DFT results

Crystal & Space group & Functional & States at the Fermi level [per eV per atom] \\
\hline
Zr2NbPt & P4/mmm & r2SCAN & 0.75 \\